La3Y2Sb3 (lanthanum yttrium antimonide) [#193]
functional: r2SCAN+rVV10
partial DOS of La 5d states at E_F per eV and La atom: 0.93
partial DOS of La 4f states at E_F per eV and La atom: 0.074
partial DOS of Y 4d states at E_F per eV and Y atom: 1.12
partial DOS of Sb 5s states at E_F per eV and Sb atom: 0.007
partial DOS of Sb 5p states at E_F per eV and Sb atom: 0.081

intermetallic Sc2VRu3 [#65]
functional: r²SCAN
enthalpy of formation: -0.55 eV per atom

NaCuTiSeS2 [#63]
functional: r²SCAN
real part of the dielectric function at 633 nm: 2.2
dielectric loss factor ε″ at 633 nm wavelength: 14

intermetallic CaAg2Sn3 [#71]
functional: r²SCAN
enthalpy of formation: -0.17 eV per atom

NiTeF2 [#166]
functional: r2SCAN+U+rVV10
Fermi-level density of states: 0.23 per eV per atom

intermetallic Mg7Pd2Ga2 [#12]
functional: r²SCAN
Fermi-level density of states: 0.29 per eV per atom

FeCl3 (iron chloride) [#149]
functional: r2SCAN+U+rVV10
Fe–Cl nearest-neighbor distance: 2.39 Å

intermetallic La2MgIr2 [#127]
functional: r²SCAN
interband ε_2 averaged over 800–2500 nm: 39